## the gas-phase silylation RhCl3 + Si2Cl6 → Rh(SiCl3)Cl2 + SiCl4
PW6B95-D3(BJ)//ωB97X-D3(BJ) results
remark: not checked against measurements; a ground state's spin is unsure
enthalpy change of the reaction at 298 K: -172.0 kJ/mol

## (0001)-oriented β-Si3N4 with 6.0 NH2 and 6.0 NH surface species per nm², band of the N-H stretch of hydrogen-bonded NH bonded to two Si (one mode per cell) at the reacting site after the step Ru(dmbd)(CO)3 → Ru(dmbd)(CO)2* + CO (dmbd = 2,3-dimethylbutadiene), simulation cell of 1.5 nm²
rev-vdW-DF2 results
remark: the product may have lower forms
average bond length for the stretching mode: 1.022 angstrom

## a-Ga-Zn-O (cation ratio Ga:Zn = 2:1), Zn atom (bonded to 4 O at 1.95 to 2.19 Å), pristine structure from quench run 8
HSE06 on r2SCAN geometries results
remark: such values missed their lab check; a learned potential made the glass
⁶⁷Zn C_Q: 26.6 MHz

## the intermediate in the aqueous oxidation of the Si-Si bond of Si(SiH3)(OH)2-SiH3 (a cluster model of silicon) by HO2⁻, 4 further explicit waters, etchant at 1 mol/L, multistep oxidation; at this point: adduct
B3LYP-D4/C-PCM results
Si–Si distance to the leaving group: 2.441 angstrom

## zinc blende CdTe in F-43m, Cd-site Au, total magnetic moment 1 μB for q = 0 and 0 μB for q = -1
HISS results
remark: this method missed its lab check
(0/-) CTL above the VBM: 0.40 eV
(0/-) CTL below the CBM: 1.45 eV
measured: CdTe (F-43m): defect level above the valence band 263 meV (for Au, acceptor, substitutional on Cd site, photoluminescence), defect level above the valence band 263 meV (for Au, acceptor on Cd site, 1s3/2 ground state)

## F on N's site with added H near the interface of Al2O3 on GaN(0001), 6.2 Å from the Al2O3/Ga-face GaN(0001) interface (interface 1), on the GaN side
HISS results
remark: one site in one model; not checked against measurements
detachment energy of hydrogen as a free atom, with the charge state staying at +1: 2.74 eV
H BE w.r.t. isolated atom (Fermi level at GaN VB maximum, positive = bound): 2.81 eV
BE w.r.t. free H atom (positive = bound, midgap EF in GaN): 1.45 eV
E_bind(H) (isolated-atom reference, exothermic positive, EF = E_CBM of GaN): 1.53 eV

## a-In-Zn-O (cation ratio In:Zn = 1:5), O atom (neighbours Zn at 1.95 Å (which has 4 O), Zn at 1.95 Å (4 O), Zn at 2.03 Å (5 O), Zn at 2.29 Å (4 O); 3.33 Å from the defect) at an O vacancy holding one H (charge +1; as H on metal; the missing O was bonded to 1 In and 3 Zn; nearest metals Zn at 2.1 Å, Zn at 2.2 Å, Zn at 2.4 Å, In at 2.4 Å and Zn at 3.1 Å)
HSE06 on r2SCAN geometries results
remark: such values missed their lab check; a learned potential made the glass
¹⁷O quadrupole coupling constant (C_Q): -3.60 MHz
asymmetry parameter of the nuclear quadrupole interaction: 0.70

## amorphous InGaZnO4, Zn atom (bonded to 3 O and 1 H; to 4 O without the defect; 1.80 Å from the defect) at an O vacancy holding one H (charge -1; as H on metal; the missing O was bonded to 1 Ga and 3 Zn; nearest metals Zn at 1.6 Å, Zn at 1.8 Å, Ga at 1.9 Å, Zn at 2.0 Å and In at 3.4 Å)
r²SCAN results
remark: not checked against measurements; a learned potential made the glass; metals trap two of the electrons, and in HSE06 such forms are almost never as stable as charge +1; without the cell's charged background, about 0.2 eV higher per unit of positive charge; with the core hole its sign may differ
initial-state Zn 1s core-level shift (CLS) from the mean Zn binding energy in the defect-free film: 0.69 eV
initial-state Zn 1s core-level shift (CLS) from the same atom's binding energy in the pristine structure: 0.49 eV

## 6-coordinate surface site on α-AlF3(01-12), reaction Al(SCH3)2* + F* + CH3SH(g) → Al(SCH3)3* + HF(g) at a top Al atom (originally bonded to 6 F), cell area 1.92 nm²
ωB97M-V//r2SCAN+rVV10 results
remark: not checked against measurements; a state may be metastable
ΔE_rxn for the ligand-uptake step: 1.93 eV

## vacuum-separated HfO2 (100) slab containing 6 cation planes and constructed from the cubic structure (space group Fm-3m), double-sided H2O adsorption, 2 per side per 25 Å² cell
HSE06 on r2SCAN+rVV10 geometries results
remark: not checked against measurements
energy of the parent bulk crystal relative to the bulk monoclinic (P21/c) phase: 237.2 meV per cation

## bixbyite In2O3, In-site Os, charge +2, spin 3/2, on the In site with 6 O at a mean 2.18 Å, about S6 symmetry, nucleus: In with 6 O at 2.11 to 2.24 Å, 3.86 Å from the atom with the most spin, mean of 6 alike
HSE results
¹¹⁵In nuclear quadrupole coupling constant: -140 MHz
nuclear quadrupole coupling asymmetry η: 0.31
spin density integrated over the atom's Voronoi cell: 0.002 electrons
s-orbital spin population in the atom's PAW sphere: 0.001 electrons
spin-up minus spin-down p occupation in the atom's PAW sphere: 0.001 electrons
d contribution to the site's PAW-sphere spin magnetisation: 0.001 electrons

## HfZrO4 in Pc, complex formed by Hf-site Al and O-site C, polar orthorhombic phase, Hf and Zr in alternate (001) planes, charge +3, at a 3-fold site of O, C1 symmetry, atom: the defect's C, with 2 O and 1 Al as neighbours
r²SCAN results
Einstein frequency along the stiffest axis (all other atoms fixed): 1137 1/cm
Einstein wavenumber along the intermediate principal axis (all other atoms fixed): 1063 1/cm
ν̃_E (softest axis, all other atoms fixed): 517 1/cm